Calculated properties

crystal, symmetry, case, theory, mean outward displacement of first-shell atoms from the defect site [Å], largest displacement of a host atom [Å]
MgB2Si2, P21/c, "neutral Si-on-Mg antisite, 30-atom cell", DFT (r2SCAN), -0.086, 0.544
Ga2Al2GeO8, C2/m, "neutral gallium on the aluminum site (Ga_Al), 26-atom cell", DFT-PBEsol, 0.054, 0.069
L12-ordered Au3Ag, -, "neutral gold on the silver site (Au_Ag), 32-atom cell", DFT (r2SCAN), 0.006, 0.006
InAl3O6, R3, "neutral aluminum on the indium site (Al_In), 40-atom cell", DFT-PBEsol, -0.158, 0.221
Ga3AlN4, P3m1, "neutral vacancy on the nitrogen sublattice (V_N) (site 3 of 4), 32-atom cell", DFT-PBE, -0.021, 0.162
TiHf2NbO8, C2/m, "neutral O vacancy (next to 1 Hf, 1 Nb and 1 Ti), 36-atom cell", DFT (LDA), -0.110, 0.196
Ag5O6I, R-3c, "neutral iodine on the silver site (I_Ag) (6-fold site), 24-atom cell", DFT-PBEsol, -0.002, 0.436
Sr2RuNbO6, I4/m, "neutral Sr vacancy, 30-atom cell", DFT-PBE, 0.038, 0.267
AgHgAsS3, Cc, "neutral vacancy on the sulfur sublattice (V_S) (next to 2 Ag, 1 As and 1 Hg), 36-atom cell", DFT (r2SCAN), -0.304, 1.162
TiCoSb, R3m, "neutral Co-on-Sb antisite, under -2% of biaxial strain in the (111) plane (on the ordered crystal's own axes), 24-atom cell", DFT-PBEsol, -0.095, 0.134
TiPt3SSe7, P3m1, "neutral vacancy on the selenium sublattice (V_Se) (site 5 of 7), 36-atom cell", PBE+D3(BJ), 0.374, 0.397
SnPbSi2Ge4, I-4, "neutral vacancy on the lead sublattice (V_Pb), 32-atom cell", DFT-PBE, -0.166, 0.198
Ti2SiGe, Pmmm, "neutral vacancy on the titanium sublattice (V_Ti) (site 1 of 2), under -1.2% of biaxial strain in the (100) plane (on the ordered crystal's own axes), 32-atom cell", DFT-PBE, -0.041, 0.084
GaAl6Sb7, I-4m2, "neutral vacancy on the antimony sublattice (V_Sb) (site 1 of 4), 28-atom cell", DFT-PBEsol, -0.253, 1.209
Pb2SSe, R-3m, "neutral S vacancy, 28-atom cell", DFT-PBE, -0.015, 0.071
LiAg2Al, Fm-3m, "neutral vacancy on the silver sublattice (V_Ag), 32-atom cell", DFT (r2SCAN), -0.076, 0.156
MgZnO2, P3m1, "neutral vacancy on the zinc sublattice (V_Zn) (site 1 of 2), 32-atom cell", DFT-PBE, 0.193, 0.254
Sc3InN4, Pmmm, "neutral N vacancy (site 3 of 3), 32-atom cell", DFT (r2SCAN), 0.032, 0.129
Ni3PSn2Cl, R3m, "neutral vacancy on the chlorine sublattice (V_Cl), 28-atom cell", DFT-PBE, -0.119, 0.293
TaRuCo2, P4/mmm, "neutral ruthenium on the tantalum site (Ru_Ta), 32-atom cell", DFT (r2SCAN), -0.057, 0.061
B4PN3, P-43m, "neutral vacancy on the phosphorus sublattice (V_P), 64-atom cell", DFT-PBE, -0.064, 0.072
Sc2InN3, P-3m1, "neutral vacancy on the nitrogen sublattice (V_N) (next to 6 Sc), 24-atom cell", DFT-PBEsol, 0.064, 0.064
MoFe2Al, I4/mmm, "neutral vacancy on the aluminum sublattice (V_Al), 32-atom cell", DFT (r2SCAN), -0.075, 0.075
TaW3S7Se, P3m1, "neutral W vacancy (site 2 of 3), 36-atom cell", PBE+D3(BJ), 0.011, 0.307